{"compound": "Mg4Bi", "space_group": "P-3m1", "method": "DFT-HSE06", "lowest zone-center optical phonon frequency (negative if imaginary) [1/cm]": 33.87}
{"compound": "Cu2TeBr6", "space_group": "#148", "system": "-2.4% uniaxial strain along [1-100]", "method": "M05", "theoretical E_g (direct) [eV]": 3.633}
{"compound": "Se", "space_group": "#148", "method": "r2SCAN+D3(BJ)", "energy relative to the P3121 phase [meV per atom]": 24.82}
{"compound": "ZnLaYAl", "space_group": "F-43m", "method": "MACE-MPA-0 (machine-learned potential)", "v_L (polycrystal) [km/s]": 4.206, "shear sound speed (polycrystalline) [km/s]": 2.391, "Θ_D (elastic) [K]": 269.8}